{"formula": "bare monoclinic HfO2(001)", "case": "surface Hf atom (bonded to 5 O, and to 2 Cl of the adsorbate; 0.8 Å below the adsorbate-free surface's top heavy atom) beside intact adsorbed Si2Cl6, coverage 0.95 per nm²", "xc": "r2SCAN+rVV10", "remark": "the surface is metastable, as it has a lower form; at best metastable, as a reacted form is lower", "minimum Hf–O bond length [Å]": 1.95, "longest Hf–O bond [Å]": 2.44, "shortest Hf–Cl bond length to the adsorbate [Å]": 2.70, "length of the longest hafnium–chlorine bond to the adsorbed species [Å]": 2.71}